Formula & Space group & Method & Remark & Energy of mixing from CdTe and CdSe in the F-43m structure [meV/atom] \\
\hline
ordered CdTe₀.₂₅Se₀.₇₅ & P-43m, no. 215 & HSE06 & doubtful: it includes the strain energy of another functional's geometry & 11.92 \\